DFT results

Crystal, System, Theory, Remark, Result
"substrate-free HfO2 film 7 cation layers thick, cut parallel to the (100) plane of the antipolar Pbca crystal", "indexed on a 10.0 × 5.2 × 5.0 Å cell, bare", one-shot HSE06 on r2SCAN+rVV10 orbitals and geometries, not checked against measurements; the k-mesh can miss a band edge, higher of the two faces' vacuum levels minus the valence band edge energy 8.19 eV; ionisation energy I measured to the lower of the slab's two vacuum levels 7.97 eV; electron affinity referenced to the higher of the slab's two vacuum levels 2.69 eV; EEA on the low-vacuum-level side of the slab 2.47 eV; calculated Eg (counting any surface states) 5.50 eV
a free-standing (110) film of 4 cation layers cut from tetragonal (P42/nmc) ZrO2, "indexed on a 3.6 × 3.6 × 5.2 Å cell, with 2 H2O taken up on each face per 26 Å² cell", r2SCAN+rVV10, the same calculation in HSE06 missed its lab check; sensitive to the arrangement of H; the k-mesh can miss a band edge, ionisation energy from the bulk band edge (mean of both faces) 5.97 eV
vacuum-separated Hf0.5Zr0.5O2 (111) slab containing 5 cation planes and constructed from the non-centrosymmetric orthorhombic structure (space group Pca2_1), "polar axis c, Hf and Zr in alternate planes, with 2 × (OH⁻ added on the positive face and H⁺ added on the negative face) per 45 Å² cell", r2SCAN+rVV10, not checked against measurements; it may have no barrier to the lower form; sensitive to the arrangement of H; only metastable; the k-mesh can miss a band edge, ionisation potential at the positive polar surface 5.77 eV; ionisation energy I of the surface with negative bound charge 5.49 eV; EA (positive polar face) 1.57 eV; electron affinity χ of the negatively poled surface 1.30 eV; calculated Eg (counting any surface states) 4.20 eV